monoclinic HfO2 in P21/c, Ca on Hf's site next to Ta on Hf's site, charge 0, spin 1/2, about C1 symmetry, nucleus: Hf with 7 O at 2.03 to 2.23 Å, 3.2 Å from the atom with the most spin
functional: HSE06
remark: this charge is never the stable one; the isotropic part lacks core polarization
principal ¹⁷⁷Hf hyperfine value (smallest in size): -5.80 MHz
principal ¹⁷⁷Hf hyperfine value (middle in size): -5.84 MHz
principal ¹⁷⁷Hf hyperfine value (largest in size): -6.57 MHz